Formula	System	Functional	Result
the gas-phase reaction CuCp(NMe3) → CuCp + NMe3	-	PBE0-D3(BJ)	R(Cu-N_LG) in the reactant, LG = leaving group 1.961 Å; total Wiberg-Mayer bond order to the dissociating ligand 0.32; compliance-based force constant of the bond that breaks 147 N/m; QTAIM charge of the leaving ligand in the reactant 0.11 e; ΔE_elec for dissociation into unrelaxed fragments 161 kJ mol⁻¹
gas-phase reaction CuCl(NH3) → CuCl + NH3	-	PBE0-D3(BJ)	R(Cu-N_LG) in the reactant, LG = leaving group 1.914 Å; total Wiberg-Mayer bond order to the dissociating ligand 0.34; compliance-based force constant of the bond that breaks 170 N/m; QTAIM charge of the leaving ligand in the reactant 0.15 e; ΔE_elec for dissociation into unrelaxed fragments 182 kJ mol⁻¹
gas-phase reaction Cu(iPr-fmd)2 → Cu(iPr-fmd) + iPr-fmd	iPr-fmd: N,N'-diisopropylformamidinato	PBE0-D3(BJ)	R(Cu-N_LG) in the reactant, LG = leaving group 2.012 Å; total Wiberg-Mayer bond order to the dissociating ligand 0.63; QTAIM charge of the leaving ligand in the reactant -0.55 e; ΔE_elec for dissociation into unrelaxed fragments 308 kJ mol⁻¹